Crystal; Symmetry; Case; Theory; Remark; Result
monoclinic CoNi7Ge4; #6; neutral Ge vacancy (V_Ge) (site 2 of 4), periodic cell with 24 atoms; LDA; -; average DOS within approximately ±0.4 eV of the Fermi level 0.726 states/eV per atom
trigonal ZrTi4NbN6; #156; neutral Zr-on-Nb antisite (Zr_Nb), periodic cell with 48 atoms; r2SCAN; doubtful: the cells may differ in a second way, such as a distortion that only some of them made, so their differences needn't come from the stated change; average DOS within approximately ±0.4 eV of the Fermi level 0.391 states/eV per atom
Hf3Ge2; P4/mbm; -; optB88-vdW; -; average DOS within approximately ±0.4 eV of the Fermi level 0.673 states/eV per atom
hexagonal V2SiN2S2; #187; (11-20) facet, 7.5 Å thick film; r2SCAN; -; "mean nearest-neighbour distance 1.966 angstrom; separation of the film's two opposite outermost atomic planes 7.837 angstrom; minimum distance between any two atoms 1.624 angstrom"
Y3VPd12; P4/mmm; neutral B interstitial, 32-atom cell, from the pure elements; PET-OMat-S (machine-learned potential); -; E_form -1.0 eV
cubic MgPdNiIn; #216; Cu dopant on a Pd site (Cu_Pd), with 12.5% copper; HSE06; -; average DOS within approximately ±0.4 eV of the Fermi level 0.337 states/eV per atom
tetragonal MgZrGa2; #123; neutral Zr-on-Mg antisite (Zr_Mg), 32-atom cell, chemical potentials of the pure elements; PBEsol; -; E_form 0.2 eV
FeSi; Pm-3m; (110) surface, 5.8 Å film; WC; -; average DOS within approximately ±0.2 eV of the Fermi level 0.903 states/eV per atom
tetragonal LaAuAgGe2; #119; -; vdW-DF-cx; -; average DOS within approximately ±0.4 eV of the Fermi level 0.274 states/eV per atom
tetragonal Mg4FeRh5; #123; -; HSE06; -; net magnetization 0.5 Bohr magnetons per atom
hexagonal Ru5Ni3; #187; Ag dopant on a Ru site (Ag_Ru) (site 2 of 3), with 20% silver; r2SCAN; -; "a-axis lattice constant 2.665 angstrom; lattice parameter c 16.86 angstrom; ⟨dNN⟩ (dopant site, 12-fold coordination) 2.741 angstrom; relative change in volume per atom 3.315 %"
Y2NiSi2; C2/m; (001) surface, 8.8 Å film; HSE06; doubtful: it includes the strain energy of another functional's geometry; surface formation energy 1.2 J m⁻²
tetragonal MgIr2O6; #136; -; MACE-MPA-0 (machine-learned potential); without LO-TO splitting; highest optical phonon frequency at Γ 650 cm-1
tetragonal Ca2TaPt3Ge4; #115; neutral Pt vacancy (V_Pt) (5-fold site), periodic cell with 30 atoms; WC; -; average DOS within approximately ±0.4 eV of the Fermi level 0.424 states/eV per atom
RhPtNiAl3; P4mm; -; r2SCAN; -; "a-axis lattice constant 2.931 angstrom; lattice parameter c 9.174 angstrom"
Hf3TiS4Se4; Pm; sheet, 1 layer; LDA; doubtful: the gap is so narrow that the bands may be inverted; reciprocal of the direction-averaged inverse hole effective mass 0.163 mₑ
Hf3TiBi2P2; P3m1; -; GAM; -; average DOS within approximately ±0.2 eV of the Fermi level 0.305 states/eV per atom
Cs2PoAt6; Fm-3m; (111) surface, 13.8 Å film; optB88-vdW; -; electron affinity (EA) 4.4 eV
cubic HgTl; #221; -; r2SCAN+SOC; -; ΔHf 0.0 eV per atom
cubic Pt3O4 (platinum(II,IV) oxide); #223; -; HSE06; -; calculated band gap Eg 0.0 eV
orthorhombic FeF2 (iron(II) fluoride); #60; -; PBEsol+DMFT; not the ground state; "maximum long-time d-shell magnetic moment in the paramagnetic phase 3.908 Bohr magnetons; largest instantaneous d-electron local moment 3.920 Bohr magnetons"
monoclinic Co2Hf3Ge4; #12; (010) facet, 7.9 Å thick film; HSE06; doubtful; work function Φ 4.4 eV
tetragonal FeIr3Ga2; #123; (101) facet, 8.5 Å thick film; PET-OMat-S (machine-learned potential); -; surface formation energy 2.1 J m⁻²
monoclinic In4GaAs3Sb2; #8; -; PET-OMAD-S+D3(BJ) (machine-learned potential); -; "VRH shear modulus G 23.69 GPa; Young's modulus (Voigt–Reuss–Hill average) 62.03 GPa; VRH Poisson's ratio 0.309; empirically estimated Vickers hardness 3.577 GPa; polycrystalline longitudinal sound velocity 3.834 km/s; S-wave velocity of the polycrystalline material 2.015 km/s"